First-principles data

| Compound | Space group | System | Method | Result |
|---|---|---|---|---|
| (100) Ag$_2$B$_2$SSe$_3$ surface | C2 | film 4.5 angstroms in thickness | hybrid DFT (HSE06) | calculated E$_g$ (direct) 1.943 eV |
| (010) Ge$_2$PSc$_6$Te$_3$ surface | C2/m | film 17.7 angstroms in thickness | r²SCAN+D3(BJ)-ATM+SOC | DOS within ~0.2 eV of E$_F$ 0.351 states/eV per atom |